Simulation summary

Calculations on the (11-20) facet of Ca$_2$AsI (space group R-3m, No. 166) (6.5 Å film) with CHGNet 0.3.0+D3(BJ) (machine-learned potential) yield a surface formation energy of 0.76 J m-2.
Calculations on the (11-20) facet of MoGeO$_2$ (space group R-3m, No. 166) (4.2 Å film) with BLYP (remark: doubtful: it includes the strain energy of another functional's geometry) yield a surface formation energy of 0.74 J m-2.
Calculations on Ag2BeSnTe4 (100) (space group I-42m, #121) (12.1 Å film) with PBEsol yield a surface formation energy of 0.46 J m-2.
Calculations on the (110) facet of Fe-Co compound Fe$_6$Co (space group I4/mmm, No. 139) (5.9 Å film) with PBEsol yield a surface formation energy of 2.88 J m-2.
Calculations on the (10-10) facet of Mg$_3$Y$_3$CuSi$_2$ (magnesium yttrium copper silicide) (space group P-62m, No. 189) (12.4 Å film) with HSE06 (remark: doubtful: it includes the strain energy of another functional's geometry) yield a surface formation energy of 1.36 J m-2.
With r²SCAN+SOC, we obtain for the (100) facet of LaRhPF (space group P4/nmm, No. 129) (3.9 Å film) (remark: doubtful: it includes the strain energy of another functional's geometry) a surface formation energy of 1.03 J m-2.
With HSE06, we obtain for the (101) surface of Sc3Cu2Al (space group P4/mmm) (9.2 Å film) (remark: doubtful: it includes the strain energy of another functional's geometry) a surface formation energy of 1.68 J m-2.
Calculations on the (010) facet of Ti-Ru compound Ti$_3$Ru (space group Cmcm, No. 63) (8.8 Å film) with SevenNet-0 (machine-learned potential) yield a surface formation energy of 1.68 J m-2.
Calculations on the (010) surface of Ti2VSi3 (space group Amm2) (3.7 Å film) with HISS (remark: doubtful: it includes the strain energy of another functional's geometry) yield a surface formation energy of 2.51 J m-2.
Calculations on the (010) facet of Tl$_5$F$_3$Br$_2$ (space group C2/m, No. 12) (6.4 Å film) with PET-MAD-S 1.6 (machine-learned potential) yield a surface formation energy of 0.15 J m-2.
With MS-B86bl, we obtain for the (100) facet of ThRh$_2$B$_2$C (space group I4/mmm, No. 139) (7.7 Å film) (remark: doubtful: it includes the strain energy of another functional's geometry) a surface formation energy of 2.21 J m-2.
With PBEsol+SOC, we obtain for the (11-20) facet of U-Pt compound UPt (space group R-3m, No. 166) (4.3 Å film) a surface formation energy of 1.99 J m-2.
With vdW-DF3-opt1, we obtain for the (001) surface of Zr2NiCu (space group P21/m) (11.9 Å film) (remark: doubtful: it includes the strain energy of another functional's geometry) a surface formation energy of 2.19 J m-2.
With r²SCAN, we obtain for the (10-10) facet of ZrTaAlC (zirconium tantalum aluminum carbide) (space group P6$_3$mc, No. 186) (5.5 Å film) a surface formation energy of 2.49 J m-2.
Calculations on the (100) facet of Hf$_2$RuGe$_2$ (hafnium ruthenium germanide) (space group P4/mbm, No. 127) (6.4 Å film) with HSE06 (remark: doubtful: it includes the strain energy of another functional's geometry) yield a surface formation energy of 2.13 J m-2.
Calculations on the (11-20) facet of SrLaAg$_2$Ge$_2$ (strontium lanthanum silver germanide) (space group P-3m1, No. 164) (9.1 Å film) with r²SCAN+SOC (remark: doubtful: it includes the strain energy of another functional's geometry) yield a surface formation energy of 1.08 J m-2.
With SG4, we obtain for the (10-10) facet of Hf-Ir-Au-Al compound Hf$_3$IrAu$_2$Al$_3$ (space group P-62m, No. 189) (11.6 Å film) (remark: doubtful: it includes the strain energy of another functional's geometry) a surface formation energy of 2.13 J m-2.
Calculations on the (100) surface of Ca4Pd2N (space group I4/mmm) (4.7 Å film) with r²SCAN (remark: doubtful: it includes the strain energy of another functional's geometry) yield a surface formation energy of 0.64 J m-2.
With PBEsol+D3(BJ), we obtain for the (100) facet of Zn$_2$AlNO$_2$ (space group Cmc2$_1$, No. 36) (9.5 Å film) (remark: doubtful: it includes the strain energy of another functional's geometry) a surface formation energy of 1.39 J m-2.
Calculations on the (010) facet of CaLa$_2$HfO$_6$ (calcium lanthanum hafnium oxide) (space group P2$_1$/c, No. 14) (6.0 Å film) with BEEF-vdW (remark: doubtful: it includes the strain energy of another functional's geometry) yield a surface formation energy of 1.03 J m-2.
With HSE06, we obtain for the (001) facet of Ta-Nb-Mn compound Ta$_2$Nb$_2$Mn (space group I4/mmm, No. 139) (8.1 Å film) (remark: doubtful: it includes the strain energy of another functional's geometry) a surface formation energy of 2.96 J m-2.
Calculations on the (100) surface of YScSb (space group P4/nmm) (6.4 Å film) with HSE06 (remark: doubtful: it includes the strain energy of another functional's geometry) yield a surface formation energy of 1.22 J m-2.
With Tersoff (force field), we obtain for the (11-20) surface of Si5C3 (space group P3m1) (6.3 Å film) a surface formation energy of 1.75 J m-2.
With HSE06, we obtain for the (110) facet of Ta-Mo compound Ta$_3$Mo$_8$ (space group C2/m, No. 12) (8.3 Å film) (remark: doubtful: it includes the strain energy of another functional's geometry) a surface formation energy of 3.48 J m-2.